compound & case & theory & remark & magnetic moment within the departing fragment's atomic spheres (at 16.01 fs) [μB] & magnetic moment within the departing fragment's atomic spheres (at 32.74 fs) [μB] & magnetic moment within the departing fragment's atomic spheres (at 53.48 fs) [μB] & magnetic moment within the departing fragment's atomic spheres (at 76.13 fs) [μB] & magnetic moment within the departing fragment's atomic spheres (at 106.55 fs) [μB] & magnetic moment within the departing fragment's atomic spheres (at 145.48 fs) [μB] \\
\hline
bromine-modified reconstructed m-HfO2(001), with O replaced by 2 Br (2.8 per 100 Å²) & recoil ejection of HfBr from the surface, outward-normal kick to HfBr (3× Hf-O, 1× Hf-Br surface bonds, Hf at −2.47 Å relative to the highest atom), 1.06 nm² cell area, 0 K, one trajectory, 15.04 eV recoil, fragment comprising the kicked atoms and ligands that remained bound to them, less any that dissociated & r2SCAN molecular dynamics & may be off, as the trajectory didn't conserve energy well & 0.00 & 0.00 & 0.00 & 0.00 & 0.00 & 0.00 \\